When an interstitial ruthenium atom ($\mathrm{Ru_{i}}$) in rhombohedral molybdenum(IV) sulfide is calculated with r2SCAN+rVV10, the nearest-neighbour Ru–S distance, charge state +2 is 2.34 angstrom, the nearest-neighbour Ru–S distance, charge state +1 is 2.31 angstrom and the nearest-neighbour Ru–S distance, charge state 0 is 2.29 angstrom.